Computed values

When SrEuMg4Sb4 (space group P2/m) is calculated with PW91+U, the maximum atom-resolved spin moment is 6.746 μB.
When rhombohedral MnZrO₃ (space group R3̄) is calculated with PBEsol, the maximum atom-resolved spin moment is 4.000 μB.
When NiO8ICl (space group R3) is calculated with rVV10, the maximum atom-resolved spin moment is 1.524 μB.
When CuAl₂O₄ spinel is calculated with PBEsol, the maximum atom-resolved spin moment is 0.628 μB.
When Ge8CoSi23 (space group I-42m) is calculated with r²SCAN (remark: doubtful), the maximum atom-resolved spin moment is 0.754 μB.
We ran PBEsol on monoclinic Mg₃Mn₂O₅ (space group C2/m) (remark: not the ground state) and found that its maximum atom-resolved spin moment is 4.423 μB.
When a neutral Cd vacancy in Be3CdS2Te2 (space group R3m) (32-atom cell) is calculated with r2SCAN+D3(BJ), the maximum atom-resolved spin moment is 0.000 μB.
When the neutral Ge vacancy (site 2 of 2) in monoclinic Ge₃SiO₈ (space group C2) (24 atoms per supercell) is calculated with r²SCAN (remark: doubtful), the maximum atom-resolved spin moment is 0.837 μB.